Task: estimate the PET-MAD-S 1.6 (machine-learned potential) result for ZrWMo₄N₆ (No. 156) (under uniaxial strain of +2.4% in the [11̄00] direction, other dimensions fixed).
Answer: E_strain 7.941 meV/atom and uniaxial stress (+ tensile, − compressive) 10.04 GPa

Task: estimate the Stillinger-Weber (force field) result for HgZn3S2Te2 (P3m1) (-3% biaxial strain in the (0001) plane, other dimensions held).
Answer: E_strain 35.07 meV/atom and mean biaxial stress (tension positive) -8.318 GPa

Q: What does PBEsol give for B1 lead selenide (biaxially strained by -1% in the (111) plane)?
A: The E_strain is 1.333 meV/atom and the mean biaxial stress (tension positive) is -0.675 GPa.

Task: estimate the PBEsol+D3(BJ) result for ordered In₀.₅Ga₀.₅Se (No. 156) ([112̄0] axis strained uniaxially by +1.5%).
Answer: E_strain 1.186 meV/atom and uniaxial stress (+ tensile, − compressive) 0.971 GPa

Task: estimate the PET-MAD-S 1.6+D3(BJ) (machine-learned potential) result for LiAgF₄ (No. 14) ([100] axis strained uniaxially by +4.5%).
Answer: E_strain 5.135 meV/atom and uniaxial stress (+ tensile, − compressive) 2.536 GPa

Task: estimate the r²SCAN result for BaSrZr2O6 (Imm2) (-1.2% uniaxial strain along [001]).
Answer: E_strain 1.680 meV/atom and uniaxial stress (+ tensile, − compressive) -2.932 GPa

Task: estimate the PBEsol result for thortveitite-type magnesium pyroarsenate ([100] axis strained uniaxially by -0.8%).
Answer: E_strain 0.258 meV/atom and uniaxial stress (+ tensile, − compressive) -0.701 GPa

Q: What does MACE-MPA-0 (machine-learned potential) give for zinc-blende gallium arsenide (ε_biax = +2% in the (110) plane, all other strains zero)?
A: The E_strain is 8.441 meV/atom and the mean biaxial stress (tension positive) is 2.699 GPa.